First-principles data

| Formula | Method | Remark | Rate per path of hopping in the second easiest direction (25 °C) [s⁻¹] | Rate per path of hopping in the second easiest direction (100 °C) [s⁻¹] | Rate per path of hopping in the second easiest direction (250 °C) [s⁻¹] | Rate per path of hopping in the second easiest direction (400 °C) [s⁻¹] |
|---|---|---|---|---|---|---|
| lone N ad-atom directly on RuO₂(110), with no layer in between | transition-state theory on r2SCAN+rVV10 with rev-vdW-DF2's prefactor | this method missed its lab check on barriers; the adatom is metastable, as it's lower once it enters or rearranges the surface; the slab's magnetism may be an artefact | 1.9e-16 | 9.5e-11 | 0.00030 | 1.2 |
| isolated V adatom on W(100) | transition-state theory on r2SCAN+rVV10 | this method missed its lab check on barriers; the program warned about an electronic state; the slab's magnetism may be an artefact | 2.6e-15 | 9.2e-10 | 0.0020 | 6.6 |